Calculated properties

ωB97M-V/SMD//B3LYP-D4 gives the aqueous cleavage of the Si-N bond of Si(NH2)F2-NHSiH3 (a cluster model of silicon nitride) by H2PO4⁻ (3 further explicit waters, etchant at 1 mol/L, associative path) (remark: this method missed its lab check) a third-intermediate (adduct) electronic energy relative to the reactants at infinite separation of -98.6 kJ/mol, a ΔE_TS4 for 2-fold H transfer vs. separated reactants of -89.9 kJ/mol, a ΔE_el for separated reactants → Int4 (adduct) of -142.6 kJ/mol, a relative electronic energy of the Si–N bond-breaking transition state TS5 (separated reactants as zero) of -98.7 kJ/mol and an electronic energy of the product complex relative to the isolated reactants of -127.0 kJ/mol.
r²SCAN ΔSCF on r²SCAN+rVV10 geometries predicts that a C atom (in C5H7O2; bonded to O and 2 C; one of 2 alike) of reacted acetylacetone (enol) (split into C5H7O2 (on Hf) and H (on O)) on hydroxylated m-HfO2(-111) surface with terminal OH, bridging OH and H2O coverages of 2.3, 2.3 and 2.3 nm⁻² (at a coverage of 0.76/nm²) (remark: its lab check passed, but had no case like this; other products may be lower) has an E_B(C 1s) (adsorbate-free surface E_vac = 0, calibrated to one experimental line) of 291.84 eV.
HSE gives bromine replacing oxygen in ferroelectric lithium metatantalate (space group No. 161) (remark: a further charge may be stable; this method missed its lab check) a most positive thermodynamically stable charge state of 5 e and a q_min (lowest stable charge state) of 0.00 e.
a mean-field microkinetic model on optB88-vdW//rev-vdW-DF2 (worse than guessing on published processes) predicts that thermal ALD of W on W(110) from WF6, then N2H4 (doses: 10 Pa for 2 s then 100 Pa for 10 s, with 5 s purges) (remark: this model missed its lab check; saturation is unsure, as dense layers rebuild the surface; no growth of W, with solid W2N favoured; that may be false, as this functional puts deposition too far uphill) has a net W growth per cycle at 100 °C of 0.00 atoms/nm², a net W growth per cycle at 200 °C of 0.00 atoms/nm² and a net W growth per cycle at 300 °C of 0.0078 atoms/nm².
ωB97M-V//ωB97X-D3(BJ) gives gaseous Cr(C6H6)⁺ (cation of: (benzene)chromium) a ground-state spin multiplicity (2S + 1) of 6.
B2GP-PLYP-D3(BJ)//ωB97X-D3(BJ) predicts that the gas-phase dissociation Te(NHMe)(NEtMe) → Te(NEtMe) + NHMe (remark: not checked against measurements) has a BDE(0 K) of 1.95 eV.
r²SCAN gives orthorhombic Pca2₁ Hf0.5Zr0.5O2 (Hf16Zr16O64 SQS (one configuration), (011) film strained biaxially by 0%, collective polarization reversal with role reversal of polar and spacer layers) (remark: not checked against measurements) a barrier height for polarization switching of 62.3 meV per formula unit and a P_s = ΔP/2 along the c axis of 51.9 μC cm⁻².
PW6B95-D3(BJ)//ωB97X-D3(BJ) gives the precursor complex in the gas-phase ligand metathesis of Mo(CH2CHCH2)4 with AlCl3 giving Mo(CH2CHCH2)3Cl and Al(CH2CHCH2)Cl2 (S = 0) (remark: not checked against measurements) an enthalpy at 298 K with respect to the infinitely separated reactants of -77.6 kJ/mol.
BEEF-vdW on rev-vdW-DF2 geometries gives an ordered monolayer of the phosphonic acid C6H2F5O3P (R-PO(OH)2 → RPO3H* + ½ H2, R = pentafluorophenyl) on (111) face of bare iridium (3.14 molecules/nm², 2 per cell) (remark: this kind of calculation missed its lab check; such changes were mostly too negative) a WF shift vs. uncoated substrate of -0.70 eV.
HSE predicts that V_Ga near the Si3N4/Al0.25Ga0.75N interface on the polar faces of Al0.25Ga0.75N (IF 1, metal-face (0001) Al0.25Ga0.75N against Si3N4, depth 5.8 Å in Al0.25Ga0.75N, NN: 4 N) (remark: one site in one model; this method missed its lab check) has a U_eff (q = -1) of 0.54 eV and a U_eff (q = -2) of 0.38 eV.
harmonic transition-state theory on RPBE//rev-vdW-DF2 gives the reaction MoCp2Cl2* → Mo(cyclo[CCHCHCHCH])CpCl2* + H* on Mo(110) precovered with 11.4 Si per nm² (A = 1.75 nm²) (remark: the surface itself rearranges; may be too fast, as any rise to the separated fragments isn't counted) a log10 of the reactive uptake coefficient per gas-surface collision at T = 300 °C of -15.5.
r²SCAN+rVV10 gives polar orthorhombic HfO2 (space group 29) with cation-site Sc at 12.5% and compensating O vacancies on 3.12% of the O sublattice ((111) layer, 0% biaxial strain, one quasi-random Hf28Sc4O62 structure, lowest polarization-inversion path found with no constraint on the path, 32 formula units) a cell volume per cation at the saddle point of 32.82 Å3 and a calculated band gap (at the transition state) of 4.8 eV.
r²SCAN predicts that an In atom (bonded to 5 O at 2.04 to 2.23 Å) in amorphous In-Zn oxide (In:Zn = 5:1) (defect-free, quenched sample 4) (remark: such values missed their lab check, which had only other elements; a learned potential made the glass; the sign means little, as η is near 1) has a ¹¹⁵In quadrupolar coupling constant C_Q of -327 MHz and an electric-field-gradient (EFG) asymmetry η of 0.96.
LAK on r²SCAN geometries gives an O atom (bonded to 2 In and 1 Ga; 3.14 Å from the defect) at an O vacancy (charge 0; the missing O was bonded to 2 In and 1 Ga; nearest metals Ga at 1.4 Å, In at 2.1 Å, In at 2.5 Å, Ga at 2.9 Å and Ga at 3.3 Å) in a-In-Ga-O (cation ratio In:Ga = 1:2) (remark: such values missed their lab check; a learned potential made the glass) a ¹⁷O QCC (C_Q) of 4.02 MHz.
HSE06-D3(BJ)//r²SCAN+rVV10 with a ωB97M-V cluster correction gives the reaction SnH4(g) + H* → SnH3* + H2(g) (exchange with a surface group; the molecule's Sn atom gives one of its own H atoms to the leaving group, and takes the surface's) at a surface Si atom on H-covered Si(111) (1.15 nm² cell) (remark: not checked against measurements) a reactant adsorption energy (negative if bound) of -0.23 eV, an E(separated products) − E(separated reactants) of -0.52 eV, a reaction energy ΔE from non-interacting reactants to adsorbed products, desorption not included of -0.52 eV and a desorption energy of the gas-phase product of 0.00 eV.
RPBE//r²SCAN+rVV10 gives the reaction O-H* + Ti(OiPr)4 → O-Ti(OiPr)3* + iPrOH (first ligand exchange) on hydroxylated monoclinic ZrO2(-111), with 4.5 bridging OH per nm² (1.33 nm² cell) (remark: not checked against measurements; includes a rearrangement of the surface) a reactant adsorption energy (negative if bound) of 0.23 eV.
HSE06 on r²SCAN geometries gives an O atom (of a hydroxyl; neighbours Ga at 1.90 Å (which has 5 O), Zn at 2.10 Å (4 O), Zn at 2.13 Å (4 O); H at 0.993 Å; 0.99 Å from the defect) at interstitial H (charge +1; as a hydroxyl; nearest metals Ga at 2.3 Å, Zn at 2.4 Å, Zn at 2.5 Å, Zn at 2.5 Å and Ga at 2.9 Å) in underdense amorphous InGaZnO4 of density 5.53 g/cm³ (remark: such values missed their lab check; a learned potential made the glass) a ¹⁷O QCC (C_Q) of -5.22 MHz and an electric-field-gradient (EFG) asymmetry η of 0.81.
r²SCAN+rVV10 + harmonic transition-state theory on rescaled rev-vdW-DF2 geometries and vibrations predicts that S diffusion into the Cu(100) surface (1.7 S atoms/nm², from the most stable surface site to the most stable site 2.15–4.3 Å below the surface) (remark: not checked against measurements; the saddle leads to a state with a displaced host atom) has a log10 k (k in s⁻¹) at 200 °C of -38.8, a log10 k (k in s⁻¹) at 300 °C of -29.8 and a log10 k (k in s⁻¹) at 400 °C of -23.6.
r²SCAN molecular dynamics predicts that a recoiling Si atom in carborundum (space group No. 186) (4H phase, one MD run in a 192-atom cell at 0 K, primary knock-on atom at one of the nonequivalent lattice sites with 4 carbon neighbours, launched with 61.6 eV roughly 3° from [0001] and 3° from head-on with a bonded atom, its line of flight missing the carbon atom 1.9 Å ahead by 0.1 Å) has a PKA displacement magnitude Δr(t = 36.92 fs) of 2.18 Å, a PKA displacement magnitude Δr(t = 56.14 fs) of 2.27 Å, a PKA displacement magnitude Δr(t = 82.6 fs) of 2.44 Å, a PKA displacement magnitude Δr(t = 123.22 fs) of 1.69 Å, a PKA displacement magnitude Δr(t = 183.95 fs) of 1.25 Å and a PKA displacement magnitude Δr(t = 276.5 fs) of 1.94 Å.
rev-vdW-DF2 with HSE06 band edges gives interstitial silver in ordered ZnSe0.25S0.75 (space group No. 215) (chemically ordered alloy, elemental reservoirs (Δμ_i = 0 for all species)) (remark: a lower state may be missing; not checked against measurements) a midgap formation energy of 2.02 eV and a favoured charge state with the Fermi energy at the middle of the band gap of 1 e.
HSE06 ΔSCF on r²SCAN geometries predicts that an O atom (neighbours Ga at 1.84 Å (which has 4 O), Ga at 1.90 Å (4 O), Ga at 1.93 Å (4 O); 2.56 Å from the defect) at an O vacancy holding one H (charge +1; as H on metal; the missing O was bonded to 2 Ga and 1 Zn; nearest metals Ga at 1.9 Å, Zn at 2.0 Å, Ga at 2.5 Å, Ga at 2.5 Å and Zn at 3.5 Å) in a-Ga-Zn-O (cation ratio Ga:Zn = 2:1) (remark: not checked against measurements; a learned potential made the glass; includes a lasting rearrangement of the glass; without the cell's charged background, about 0.2 eV higher per unit of positive charge) has an O 1s XPS binding energy shift vs. the mean over O atoms in the defect-free film of 1.03 eV.
PBEsol on r²SCAN geometries gives tin replacing silicon in titanium disilicide (space group No. 63) (lowest-energy inequivalent site, rich limits bounded by the elemental phases or spontaneous vacancy formation, competing compounds not considered) (remark: not checked against measurements) a dissolution energy of Sn from bulk Sn (Ti-rich) of 0.44 eV and a dissolution energy of Sn from bulk Sn (Si-rich) of 1.45 eV.
r²SCAN+rVV10 predicts that anatase-type TiO2 with 2 substitutional W and 1 vacancy, all on the Ti sublattice, per 16-formula-unit cell (space group C2, fully optimized lattice, most stable atomic arrangement found, axes referred to ideal anatase with a ≤ b) (remark: not checked against measurements) has a unit cell parameter a of 3.798 Å, a length of lattice vector b of 3.798 Å, a lattice parameter c of 9.426 Å, a unit-cell volume per formula unit (V/Z) of 33.99 Å3 and a maximum lattice angle deviation from 90° of 0.3 deg.
RPBE//rev-vdW-DF2 predicts that the elementary step SiHCl3* → SiHCl2* + Cl* on δ-phase Ni2Si(100) in the b < a < c axis setting (Ni termination) with Si pre-adsorbed at 13.4 per nm² (A = 1.05 nm²) (remark: it binds differently on the clean surface) has a transition-state energy relative to that on the clean surface, both referenced to the gas phase of 1.26 eV.